We ran r²SCAN on TaRh2 in Pnma and found that its resistivity times mean free path along worst axis is 30.8 ×10⁻¹⁶ Ω m².